[DD-PBE0 on HSE06 geometries] Ga1 N1, Pd substituting for Ga, charge -1, spin 1, about Cs symmetry, nucleus: Ga with 4 N at 1.91 to 1.97 Å, 3.2 Å from the atom with the most spin, mean of 2 alike (remark: the isotropic part lacks core polarization): A_iso(⁶⁹Ga) = -13.8 MHz, axial hyperfine coupling constant b of ⁶⁹Ga (with A∥ = a + 2b) = -0.59 MHz
[HSE06] beta-Ga2O3 (C2/m), Mg on Ga's site next to Si on Ga's site, charge +1, spin 1/2, on the Ga site with 4 O at a mean 1.84 Å and the Ga site with 6 O at a mean 2.00 Å, about C1 symmetry, nucleus: Ga with 4 O at 1.81 to 1.92 Å, 1.92 Å from the atom with the most spin (remark: the isotropic part lacks core polarization): A_iso(⁶⁹Ga) = -76.4 MHz, axial hyperfine coupling constant b of ⁶⁹Ga (with A∥ = a + 2b) = 2.01 MHz